Simulation summary

| crystal | symmetry | system | theory | result |
|---|---|---|---|---|
| trigonal NiZnSn₂ | No. 164 | -0.5% biaxial strain in the (11-20) plane | DFT (PBEsol) | a 4.153 Å; c lattice constant 4.953 Å; theoretical density 8.073 g/cm^3; mean nearest-neighbour distance 2.546 Å; shortest center-to-vertex distance in the Zn coordination polyhedron 2.477 Å; maximum first-shell Zn–neighbour separation r_max 2.803 Å |
| tetragonal Ca₂TiZrO₆ | No. 123 | - | PET-OMAD-S+D3(BJ) (machine-learned potential) | volume per atom 12.3 Å3/atom |